Simulation summary

r2SCAN meta-GGA predicts that orthorhombic GeMnO4 (space group Pmn21) has an energy of formation of -1.91 eV per atom.

r2SCAN+rVV10 predicts that triclinic B2Be2F4H3N3 (space group P1) has a volume of 10.0 Å³ per atom.